Calculated properties

Ru2Al3 in I4/mmm, #139, Pd impurity, chemical potentials bounded by the elemental phases or spontaneous vacancy formation, competing compounds not considered by optB86b-vdW on r2SCAN geometries (remark: the same calculation in r2SCAN missed its lab check; this route is in doubt) => activation energy for Ru-vacancy-mediated diffusion at equilibrium under Ru-rich conditions, referenced to the most stable site 5.40 eV, equilibrium activation energy Q for diffusion via Al vacancies in the Ru-rich limit, measured from its lowest-energy site 3.43 eV, equilibrium activation energy Q for diffusion via Ru vacancies in the Al-rich limit, measured from its lowest-energy site 3.73 eV, activation energy for Al-vacancy-mediated diffusion at equilibrium under Al-rich conditions, referenced to the most stable site 7.34 eV